DFT results

With harmonic transition-state theory on rev-vdW-DF2, we obtain for AlCl3F(a) → AlCl2F(a) + Cl(a) on IrAl(110)-Al/Ir (remark: this method missed its lab check on barriers) a log10 of the rate constant of the forward reaction in s⁻¹ at 200 °C of 8.1, a log10 of the rate constant of the forward reaction in s⁻¹ at 300 °C of 8.9, a log10 of the rate constant of the forward reaction in s⁻¹ at 400 °C of 9.5 and a log10 of the reverse rate constant in s⁻¹ at 300 °C, per site at unit coverages of 4.5.